Computed values

Formula & System & Functional & Remark & E_t − E_v (+3/+2), ZnO [eV] & E_t − E_v (+2/+1), ZnO [eV] \\
\hline
N on O's site with added H near the interface of amorphous Al2O3 on ZnO(11-20) & depth in ZnO = 2.3 Å, relative to interface 1 & TASK & one site in one model; one charge is only metastable; the passivant doesn't stay bonded at the defect; the same calculation in HSE06 missed its lab check & -0.23 & -0.28 \\